DFT results

According to r2SCAN+rVV10//rev-vdW-DF2, an adlayer of atomic Cl on Al-terminated RuAl(100) (1.07 nm² cell) (remark: not checked against measurements) has a mean energy of formation per adsorbate from Cl₂(g) at 0.9 per nm² of -2.89 eV, a mean energy of formation per adsorbate from Cl₂(g) at 3.7 per nm² of -2.74 eV, a mean energy of formation per adsorbate from Cl₂(g) at 5.6 per nm² of -2.65 eV, a mean energy of formation per adsorbate from Cl₂(g) at 7.4 per nm² of -2.58 eV, a mean energy of formation per adsorbate from Cl₂(g) at 9.3 per nm² of -2.36 eV and a mean energy of formation per adsorbate from Cl₂(g) at 10.2 per nm² of -2.19 eV.